Crystal  Case  Functional  Remark  Result
HF adsorption on Si(100)-2×1 with a single Br on each atom of every dimer  0.85 intact molecules per nm²  r²SCAN+rVV10  -  net Bader charge on the adsorbate -0.08 e; vacuum level shift on adsorption -0.11 eV
CHNC_ads on ruthenium (101̄1)  -  rev-vdW-DF2  -  net Bader charge on the adsorbate -0.92 e; work function change on adsorption (one adsorbate per 0.93 nm²) -0.20 eV; highest harmonic wavenumber of the adsorbate 3012 cm-1
Hf(OEt)4 adsorbed on bare Co(0001)  0.68 intact molecules per nm²  r²SCAN+rVV10  -  net Bader charge on the adsorbate -0.18 e; work function change on adsorption -0.99 eV; magnitude of the adsorbate's Hirshfeld spin moment 0.13 μB
Ta(N(CH3)2)3(NH3) adsorbed on N-terminated ε-TaN(10-11)  -  rev-vdW-DF2  -  net Bader charge on the adsorbate 0.07 e; work function change on adsorption (one adsorbate per 1.96 nm²) -1.05 eV; highest harmonic wavenumber of the adsorbate 3432 cm-1
CCHCHCHCC adsorbed on Ir(111) already carrying 5.8 O adatoms per square nanometre  lateral cell area: 1.03 nm²  rev-vdW-DF2  -  net Bader charge on the adsorbate -0.48 e; work function change on adsorption -1.06 eV; highest harmonic wavenumber of the adsorbate 3098 cm-1
SiMe3(NMe2) adsorbed on TiN(111), with a full layer of NH in the places of the next N  1.08 intact molecules per nm²  r²SCAN+rVV10  an idealized termination  net Bader charge on the adsorbate 0.01 e; work function change on adsorption -0.12 eV
PhSH adsorbed on bare Mo(110)  coverage 0.89 per nm², intact  r²SCAN+rVV10  at best metastable, as a reacted form is lower in r2SCAN+rVV10  net Bader charge on the adsorbate -1.35 e; work function change on adsorption -0.92 eV
CH₃N(C)CHCHN(CH₂)CH₂* on the Ni-terminated δ-Ni₂Si(100) surface (axes b < a < c)  -  rev-vdW-DF2  -  net Bader charge on the adsorbate -0.76 e; work function change on adsorption (one adsorbate per 1.05 nm²) -1.18 eV; highest harmonic wavenumber of the adsorbate 3062 cm-1
Ni(CH₃N(CH₃)CH₂CHN(CH₃)CH₃) fragment adsorbed on the (110) surface of NiAl terminated by both aluminum and nickel  -  rev-vdW-DF2  -  net Bader charge on the adsorbate -0.47 e; work function change on adsorption (one adsorbate per 0.94 nm²) -2.00 eV; highest harmonic wavenumber of the adsorbate 3036 cm-1
N₂(ads) on clean Ti(0001)  0.84 intact molecules per nm²  r²SCAN+rVV10  the slab's magnetism is unchecked; the slab's magnetism is probably much exaggerated; some Bader basins are ill defined  net Bader charge on the adsorbate -2.00 e
BCl₃ adsorbed on α-cristobalite SiO₂(101) with a mixed termination of 2.4 trimethylsiloxy and 2.4 OH nm⁻²  0.61 intact molecules per nm²  r²SCAN+rVV10  distant slab atoms move, so it may depend on the cell's size; one of several forms of this termination; at best metastable, as a reacted form is lower in r2SCAN+rVV10  net Bader charge on the adsorbate -0.02 e; vacuum level shift on adsorption 0.53 eV
atomic Cl adsorbed on Si-terminated C54-TiSi2(111) precovered with 7.3 Cl per nm²  1.36 nm² cell  rev-vdW-DF2  the surface itself rearranges; an adsorbed state may be short-lived; the layer has a lower arrangement that the search missed; may include a further rebuilding of the surface  net Bader charge on the adsorbate -0.71 e; work function change on adsorption 0.01 eV; highest harmonic wavenumber of the adsorbate 321 cm-1
HCl adsorbed on GaN(0001), with three F for every four top Ga atoms  coverage 0.95 per nm², intact  r²SCAN+rVV10  the slab has an unscreened polarization field; at best metastable, as a reacted form is lower in r2SCAN+rVV10  net Bader charge on the adsorbate -0.01 e; vacuum level shift on adsorption 0.51 eV
SiICH₂CHCH₂ surface species on NiSi(010) with Ni and Si in the outermost layer (axis lengths b < a < c)  -  rev-vdW-DF2  -  net Bader charge on the adsorbate -1.12 e; work function change on adsorption (one adsorbate per 1.16 nm²) -0.46 eV; highest harmonic wavenumber of the adsorbate 2997 cm-1
Si₂Cl₆ adsorbed on the clean α-Al₂O₃(0001) surface  0.73 intact molecules per nm²  r²SCAN+rVV10  at best metastable, as a reacted form is lower in r2SCAN+rVV10  net Bader charge on the adsorbate -0.01 e; vacuum level shift on adsorption -0.62 eV
atomic O adsorbed on fluorinated bixbyite Y2O3(111), with 3.1 bridging F per nm²  at an adsorbate coverage of 0.52 per square nanometre  r²SCAN+rVV10  -  net Bader charge on the adsorbate -0.73 e; vacuum level shift on adsorption 0.06 eV; magnitude of the adsorbate's Hirshfeld spin moment 0.00 μB
CF₂_ads on tungsten (110)  -  rev-vdW-DF2  some starts fell apart, so it may be short-lived  net Bader charge on the adsorbate -0.90 e; work function change on adsorption (one adsorbate per 1.14 nm²) 0.05 eV; highest harmonic wavenumber of the adsorbate 862 cm-1
Si(OEt)4 adsorbed on bare amorphous InGaZnO4  coverage 0.86 per nm², intact  r²SCAN+rVV10  one small patch, and a learned potential made the glass; at best metastable, as a reacted form is lower in r2SCAN+rVV10  net Bader charge on the adsorbate 0.18 e; vacuum level shift on adsorption -1.06 eV
HCl adsorbed on the O-precovered (14.5 nm⁻²), Si-terminated (112) surface of tetragonal MoSi₂  lateral cell area: 1.24 nm²  rev-vdW-DF2  the surface itself rearranges; the layer has a lower arrangement that the search missed; may include a further rebuilding of the surface  net Bader charge on the adsorbate 0.00 e; work function change on adsorption 0.16 eV; highest harmonic wavenumber of the adsorbate 2736 cm-1
acetic acid adsorbed on hydroxylated monoclinic HfO2(-111), with 2.3 terminal OH, 2.3 bridging OH and 2.3 H2O per nm²  coverage 0.76 per nm², intact  r²SCAN+rVV10  at best metastable, as a reacted form is lower in r2SCAN+rVV10  net Bader charge on the adsorbate -0.03 e; vacuum level shift on adsorption -0.40 eV
SiH₄ adsorbed on the clean Si-Co-Si-terminated CoSi₂(111) surface  0.91 intact molecules per nm²  r²SCAN+rVV10  at best metastable, as a reacted form is lower in r2SCAN+rVV10  net Bader charge on the adsorbate -0.02 e; work function change on adsorption -0.04 eV
adsorbed BN on Al/Rh-terminated RhAl(110)  -  rev-vdW-DF2  -  net Bader charge on the adsorbate -1.24 e; work function change on adsorption (one adsorbate per 1.01 nm²) 0.04 eV; highest harmonic wavenumber of the adsorbate 1411 cm-1
SiH₃SiH adsorbed on the Si-terminated TiSi(210) surface (b < c < a)  -  rev-vdW-DF2  -  net Bader charge on the adsorbate -0.69 e; work function change on adsorption (one adsorbate per 0.97 nm²) 0.28 eV; highest harmonic wavenumber of the adsorbate 2064 cm-1
Zr(NEtMe)4 adsorbed on hydroxylated monoclinic ZrO2(-111), with 4.5 bridging OH per nm²  coverage 0.75 per nm², intact  r²SCAN+rVV10  a bond of the surface opens  net Bader charge on the adsorbate 0.07 e; vacuum level shift on adsorption -0.41 eV